Cl diffusion along the coincidence interface of Cu(111) with N-terminated TiN(111), matched at 4:3 surface cells, rotated by 30°, TiN strained by -2.4% and -2.4% / GGA-PBEsol (remark: the same calculation in r2SCAN missed its lab check; an idealized interface) / migration barrier of the Cl_Cu–V_Cu complex in the [-101] direction 0.67 eV / migration barrier of the Cl_Cu–V_Cu complex in the [1-21] direction 0.67 eV
Cl diffusion in Cu (bulk) / r²SCAN (remark: this method missed its lab check) / activation energy for migration of the Cl–vacancy pair on Cu sites 1.16 eV